An ultrathin sheet of GeAsSe was studied in DFT-PBEsol, where its E$_{vac}$ − E$_{CBM}$ equals 3.95 eV.

KBiO2 [R-3m] (on the lattice of RbBiO2) was studied in PBE0@PBE, where its theoretical energy band gap equals 2.56 eV.